Simulation summary

With RPBE//rev-vdW-DF2, we obtain for cyclo[CCCH2CH2CCHCH2CH]_ads → cyclo[CCCH2CH2CCCH2CH]_ads + H_ads at the ruthenium (0001) surface an energy barrier for the surface reaction from the adsorbed initial state of 0.32 eV.

Calculations on As on Si's site next to a vacancy of O in α-quartz SiO2 (space group P3221) (net spin 0 μB at charge +1 and 1 μB at charge 0, in a metastable form at charge 0) with HSE06 + one-dimensional multiphonon theory (remark: one vibration describes it poorly; from an extrapolated curve; near or past the s-wave limit, so it only shows fast capture; such values missed their lab check badly, and real capture can be far faster) yield an electron trapping cross-section at 300 K, direct multiphonon mechanism, trap charge +1 before capture of 8.9e-14 cm², an electron trapping cross-section at 150 K, direct multiphonon mechanism, trap charge +1 before capture of 7e-14 cm², an electron trapping cross-section at 450 K, direct multiphonon mechanism, trap charge +1 before capture of 9.7e-14 cm², a direct multiphonon electron capture coefficient at 300 K for the defect in charge state +1 of 1.5e-06 cm³/s and an apparent activation energy for thermally activated electron capture, from σ_n(T) near 300 K, capture at charge +1 of 0.01 eV.

Calculations on the saddle point for the gas-phase SiHCl3 + SiH4 → SiH3SiHCl2 + HCl silylation reaction (on the singlet potential energy surface) with ωB97X-D3(BJ) yield a distance between the H and Cl atoms of the bond being made of 1.69 Å and a MBO of the forming H–Cl bond of 0.30.

With ωB97X-D3(BJ), we obtain for gaseous WSCl4⁻ (doublet, anion of: tetrachlorosulfidotungsten) a distance between the tungsten and sulfur atoms of 2.093 Å, a r(W-Cl) (center to ligand) of 2.343 Å, a smallest chlorine–tungsten–chlorine angle of 85 degrees, a θ_max(Cl–W–Cl) of 147 degrees, a smallest Cl–W–S bond angle of 106 degrees and a largest angle subtended at W by Cl and S of 107 degrees.

Calculations on dissociative electron ionisation of an isolated IrOBr2 molecule giving neutral IrBr2, O⁺ and 2 outgoing electrons with CCSD(T)//ωB97X-D3(BJ) (remark: not checked against measurements; a large triples correction) yield a thermochemical threshold E_th(0 K) of 17.86 eV.

With hybrid DFT (HSE06), we obtain for O vacancy with added N near the amorphous Al2O3/amorphous InGaZnO4 interface (z = 5.1 Å into amorphous Al2O3, with z = 0 at interface 2) (remark: one site in one model; shallow levels aren't counted; includes a wider rearrangement of the stack) an equilibrium trap charge state with E_F at E_v of a-InGaZnO4 of 4 e and a q(E_F = E_CBM), a-InGaZnO4 of -1 e.

Calculations on the etch step *AlCl2 + *Cl → AlCl3(g) (the Al is an adatom, and takes Cl from the terrace) on RuAl(110) with 4.0 Cl per nm² on the terrace (lateral cell area of 1.00 nm²) with rev-vdW-DF2//r²SCAN+rVV10 (remark: not checked against measurements; its electronic state is in doubt; r2SCAN+rVV10's magnetism here may be an artefact) yield an energy barrier of 0.27 eV, a reverse barrier height referenced to the adsorbed products of 0.10 eV and an overall barrier including desorption (largest rise from any state to a later one) of 2.28 eV.

Calculations on the reaction cyclo[C(CHCH)CCHCHCH]* → cyclo[C(CCH)CCHCHCH]* + H* on Rh(211) with RPBE//rev-vdW-DF2 (remark: not checked against measurements) yield a surface reaction energy ΔE, each adsorbate in its own cell of -0.16 eV.